Simulation summary

Task: estimate the rev-vdW-DF2 result for solid Ti(C9H16NO2)2(NEt2)2 (C9H16NO2 has SMILES COCCCN=C(C)C=C(C)[O-]) (molecular crystal, space group C2/c, 2 formula units per primitive cell, hypothetical packing copied from the Zr analogue).
Answer: mean Ti-O bond length 1.970 Å, mean Ti-N bond length 2.118 Å, shortest intermolecular H-H contact 2.16 Å, shortest intermolecular C-H contact 2.78 Å and shortest intermolecular O-H contact 2.64 Å